Simulation summary

According to HSE06 on r2SCAN geometries, an In atom (bonded to 4 O; 3.31 Å from the defect) at an O vacancy with one H 3.4 Å away (charge -1; as H on metal; the missing O was bonded to 3 In and 1 Ga; the metals nearest to the vacant site are In at 1.5 Å, In at 2.0 Å, Ga at 2.2 Å, In at 3.3 Å and Ga at 3.6 Å) in amorphous indium gallium oxide with an atomic In:Ga ratio of 1:1 (remark: such values missed their lab check, which had only other elements; a learned potential made the glass; metals trap two of the electrons, and in HSE06 such forms are almost never as stable as charge +1) has a ¹¹⁵In quadrupolar coupling constant C_Q of 445 MHz. According to RPBE//rev-vdW-DF2, cyclo[C(CH2)CHCHCHCH]_ad + O_ad → cyclo[C(CH)CHCHCHCH]_ad + OH_ad on the (100) surface of Rh (remark: not checked against measurements) has an energy change of the surface reaction, each species adsorbed on its own of 0.29 eV. According to ωB97X-D3(BJ), the Mo(CH2CHCH2)4 + BH3 → MoH(CH2CHCH2)3 + BH2CH2CHCH2 TS (ligand exchange, gas phase) (singlet path, step 1 of 2) has an imag. freq. (abs. value) of 275 1/cm and a sum of Hirshfeld charges on the atoms of the first reactant of 0.53 e. According to r2SCAN ΔSCF on HSE06 geometries, a Si atom (bonded to 2 O at 1.63 Å, 1 N at 1.71 Å and 1 S at 2.10 Å; bonded to the added S; 2.7 Å into the amorphous Si4O5N2 from the interface) at an N dangling bond (backed by two Si) with S in place of the N (charge 0; 4.0 Å into the amorphous Si4O5N2 from the interface) in a stack of Si4O5N2 on Si(001) (remark: atoms' shifts narrowly missed their lab check; one small model of the interface; the frozen core made Si's shifts 12% too large in test molecules; includes this model's interface dipole) has a ΔEB(Si 2p) referenced to the mean EB inside the Si without the defect of 3.12 eV. At the binary-encounter-Bethe (BEB) theory on Hartree-Fock orbitals with an ωB97M-V threshold level, gaseous MoCl2(NCMe) (name: (acetonitrile)dichloromolybdenum) (remark: not checked against measurements) shows a total ionization cross section at an incident electron energy of 10 eV of 0.109 Å². According to PW6B95-D3(BJ)//ωB97X-D3(BJ), the gas-phase ligand-exchange reaction SiH3OCH3 + AlH3 → SiH4 + AlH2(CH3O) (remark: not checked against measurements) has a 298 K activation enthalpy for the singlet channel measured from the separated-reactant asymptote of -53.5 kJ mol⁻¹. According to optB88-vdW//rev-vdW-DF2, the loss of one H atom from adsorbed CH3CH2OH to the Mo(110) surface, leaving CH2CH2OH* and H*, at an oxygen precoverage of 10.7 atoms per nm² (1.12 nm² cell) (remark: the same calculation in rev-vdW-DF2 missed its lab check on clean surfaces' barriers; the layer rearranges into a lower form than its reference; the layer has a lower arrangement that the search missed; the layer rearranges into a higher form than its reference, and a lower one may exist) has an activation barrier for the back reaction starting from separately adsorbed products of 1.00 eV. According to binary-encounter-Bethe (BEB) theory on G0W0 levels//ωB97X-D3(BJ), gaseous SnMe2(SiH3) (name: dimethyl(silyl)tin) (remark: not checked against measurements) has a total ionization cross section at an incident electron energy of 50 eV of 16.1 Å², a total ionization cross section at an incident electron energy of 70 eV of 16.1 Å², a total ionization cross section at an incident electron energy of 100 eV of 14.9 Å², a total ionization cross section at an incident electron energy of 200 eV of 11.0 Å², a total ionization cross section at an incident electron energy of 500 eV of 6.14 Å² and a total ionization cross section at an incident electron energy of 1000 eV of 3.64 Å². At the r2SCAN+rVV10 level, the reaction PH3(g) → PH2* + H* (dissociative adsorption; PH2 goes to the Ga atom and H to the N atom) at two bonded surface atoms (bare Ga and bare N) on clean GaN(10-10) (1.32 nm² cell) (remark: not checked against measurements) shows a reactant adsorption energy (negative if bound) of -1.04 eV and a reaction energy with the separated reactants as the zero of energy, to the product of -2.38 eV. According to RPBE//rev-vdW-DF2, Al(CH3)2Cl* → Al(CH3)Cl* + CH3* on the (111) face of Al3Sc, Al/Sc-terminated, with 5.2 I nm⁻² preadsorbed (1.16 nm² cell) (remark: the layer rearranges into a higher form than its reference, and a lower one may exist) has a ΔEa,app (covered − clean), with gas-phase reference states of 1.46 eV. At the PBEsol + non-self-consistent spin-orbit coupling on rescaled r2SCAN geometries level, an unsupported (100) film with a thickness of 1.03 nm, made of tetragonal ditantalum silicide (#140) (10 atomic layers, both faces Si-terminated, 300 K, current along [001]) (remark: not checked against measurements) shows a ballistic conductance per unit width for a Fermi level shift of -0.2 eV of 6.53 G₀/nm, a ballistic conductance per unit width for a Fermi level shift of -0.1 eV of 6.31 G₀/nm, a ballistic conductance per unit width for a Fermi level shift of +0.1 eV of 5.77 G₀/nm and a ballistic conductance per unit width for a Fermi level shift of +0.2 eV of 6.09 G₀/nm. According to DFT-PBEsol, O_Se-V_W in 2H-tungsten(IV) selenide (#194) (2H polytype, at the measured lattice, charge -2, C1 but nearly Cs symmetry) (remark: the ground state's spin is unsure) has an O–W separation averaged over 2 neighbours of the defect's oxygen atom (72-site supercell, single-k-point sampling) of 1.951 Å. According to BEEF-vdW on rescaled rev-vdW-DF2 geometries, in-diffusion of C at Ni-terminated δ-Ni2Si(100) (axes b < a < c, 1.9 C atoms/nm², from its most stable site up to 2.15 Å deep to that 2.15 to 4.3 Å deep) (remark: not checked against measurements; the saddle leads to a state with a displaced host atom) has an Ea (overall, without ZPE) of 1.40 eV. At the LC-ωPBE-D3(BJ)/SMD//B3LYP-D4 level, aqueous Si-N bond cleavage of SiF2-NH in the SiF2NH(SiH2NH) ring (silicon nitride cluster model) by HF with H3O⁺ (3 further explicit waters, etchant at 1 mol/L, its parts already together, associative path) (remark: this method missed its lab check; the change with temperature is unreliable; rough, as its top isn't a saddle; ωB97M-V's Si-N barriers are far below those from measured etch rates) shows a base-10 logarithm of the per-bond Eyring rate in s⁻¹ at 80 °C and a pre-associated etchant concentration of 1 mol L⁻¹ of 7.0. At the r2SCAN with HSE06 band edges level, Ga_Ti in rutile titanium(IV) oxide (#136) (in the growth that favours it most, with chemical potentials relative to the elements of -3.57 eV for Ga and -7.76 eV for Ti) (remark: not checked against measurements) shows a charge-state +1 formation energy (EF at the VB maximum) of 1.60 eV. According to DFT (r2SCAN), Ge_Al in α-aluminum(III) oxide (#167) (net spin 0 μB at charge +1 and 1 μB at charge 0) (remark: one charge is never the lowest (negative U); from an extrapolated curve; such barriers missed their lab check, and real ones can be far lower) has a classical activation energy for electron capture at charge +1, from the CC diagram of 0.00 eV, an activation barrier for capture of an electron at charge +1, Marcus model of 0.00 eV and a Marcus-theory energy barrier to hole capture, initial charge 0 of 1.22 eV.